LAK on r2SCAN geometries gives a Zn atom (bonded to 4 O at 1.91 to 2.09 Å) in amorphous oxide with a metal composition of In:Ga:Zn = 4:2:3 (defect-free quenched configuration #6) (remark: such values missed their lab check; a learned potential made the glass) a C_Q(⁶⁷Zn) of -23.1 MHz.

r2SCAN+rVV10 gives the reaction N-H* + AlMe3 → N-AlMe2* + CH4 (first ligand exchange) on dimerized silicon (100)-(2×1) whose dimers each carry one hydrogen atom and one NH2 group, the latter always on the same side of the row (lateral cell size 1.18 nm²) a post-reaction bond distance R(Al-N) of the newly formed bond of 1.79 angstrom.

LAK on r2SCAN geometries predicts that an H atom (neighbours Ga at 1.68 Å (which has 3 O), Ga at 1.74 Å (3 O); nearest O at 2.66 and 2.72 Å) at an O vacancy holding one H (charge 0; as H on metal; the missing O was bonded to 3 Ga; nearest metals Ga at 1.9 Å, Ga at 1.9 Å, Ga at 2.0 Å, Ga at 3.3 Å and Ga at 3.3 Å) in amorphous In-Ga-Zn oxide (In:Ga:Zn = 1:3:2) (remark: not checked against measurements; a learned potential made the glass; it may ionize in a larger cell; this form is never the stable one in HSE06) has an A_iso(¹H) of 24.7 MHz, a smallest-magnitude principal value of the ¹H hyperfine tensor of 11.9 MHz, a principal hyperfine parameter Aii of ¹H (second largest in magnitude) of 13.8 MHz and a largest-magnitude principal value of the ¹H hyperfine tensor of 48.4 MHz.

r2SCAN meta-GGA gives an In atom (with a share of the trapped electrons; neighbours O at 2.14, 2.20, 2.23 and 2.23 Å; nearest metal Zn at 2.58 Å; 1.97 Å from the defect) at an O vacancy holding one H (charge -1; as H on metal; the missing O was bonded to 1 In, 1 Ga and 1 Zn; nearest metals Zn at 1.6 Å, In at 2.0 Å, Ga at 2.5 Å, Zn at 3.1 Å and Zn at 3.5 Å) in amorphous phase of InGaZnO4 (270 K/ps quench) (remark: a learned potential made the glass; it may ionize in a larger cell; metals trap two of the electrons, and in HSE06 such forms are almost never as stable as charge +1; includes a lasting rearrangement of the glass) a Δns in the atomic sphere relative to the same atom without the defect of 0.10.